First-principles data

PBEsol run on InSbTe₃, nanosheet, uniaxial strain of -2% parallel to the shortest primitive vector (remark: doubtful: the cells may differ in a second way, such as a distortion that only some of them made, so their differences needn't come from the stated change) finished: theoretical band gap = 0.42 eV
PBEsol run on trigonal ordered W₀.₅Mo₀.₅N (P-3m1, no. 164) finished: volumetric mass density = 12.92 g/cm^3, mean nearest-neighbor separation = 2.166 angstrom, cell parameter a = 2.830 angstrom, cell parameter along the c axis = 5.701 angstrom, mean distance between the tungsten site and the 6 closest atoms = 2.164 angstrom
PBE run on tetragonal Mo₃Ta₃N₄ (P4mm, no. 99), +2.25% shear, axes [110] and [001] finished: mean nearest-neighbor separation = 2.174 angstrom, distance from tantalum to the closest atom in its first coordination shell = 2.175 angstrom, d_max from Ta to its first coordination shell = 2.284 angstrom
LDA run on Ru4Cu3Al3 (C2/m), +3% biaxial strain in the (001) plane finished: near-Fermi-level density of states (DOS, window half-width ≈ 0.2 eV) = 0.852 states/eV per atom